First-principles data

Q: What does r2SCAN+SOC give for Cu substituting for Zn (6-fold site) in Ca3PtZn8 (space group R-3m) (1 in 32)?
A: The mean density of states in a window of roughly ±0.4 eV centred on EF is 0.408 states/eV per atom.

Task: estimate the r2SCAN result for Pt2Te3 (space group C2/m).
Answer: mean density of states in a window of roughly ±0.4 eV centred on EF 0.317 states/eV per atom

Q: What does HSE06 give for Zn13Au3 (space group Amm2)?
A: The mean density of states in a window of roughly ±0.4 eV centred on EF is 0.265 states/eV per atom.

Task: estimate the WC result for Zr4N3 (space group P-1).
Answer: mean density of states in a window of roughly ±0.4 eV centred on EF 0.379 states/eV per atom

Q: What does vdW-DF-cx give for hexagonal WC (space group P-6m2)?
A: The mean density of states in a window of roughly ±0.4 eV centred on EF is 0.168 states/eV per atom.

Q: What does AM05 give for an indium-on-aluminum substitution (In_Al) (8-fold site) in Al3Rh2Ru (space group P4/mmm) (on 1 of 12 sublattice sites)?
A: The mean density of states in a window of roughly ±0.4 eV centred on EF is 0.329 states/eV per atom.

Q: What does HSE06 give for Ag2Pd5Mo (space group I4/mmm)?
A: The mean density of states in a window of roughly ±0.4 eV centred on EF is 0.527 states/eV per atom.

Q: What does PBEsol give for a neutral Sn-on-In antisite in Ag8In2Sn (space group P-1) (33-atom cell)?
A: The mean density of states in a window of roughly ±0.4 eV centred on EF is 0.281 states/eV per atom.